{"formula": "Hg4SSe4TeZn2", "sg": "Cm", "case": "(1+1) SL", "xc": "r²SCAN", "mean distance from S to its 4 nearest neighbours [Å]": 2.484, "mean distance from Te to its 4 nearest neighbours [Å]": 2.713}
{"formula": "Al2Cu4NbTi", "sg": "P4/mmm", "case": "(1+1) SL", "xc": "PBEsol+DMFT", "largest lasting moment of a d shell in the paramagnet [μB]": 0.479, "largest instantaneous moment of a d shell [μB]": 1.765, "mass enhancement of the quasiparticles": 1.323}
{"formula": "Au3InPd", "sg": "P3m1", "xc": "PET-OMat-S (machine-learned potential)", "volume [Å³ per atom]": 20.3}
{"formula": "Ba2ZrNbO6", "sg": "P4/mmm", "case": "1 + 1 superlattice", "xc": "optB88-vdW", "volume [Å³ per atom]": 14.6}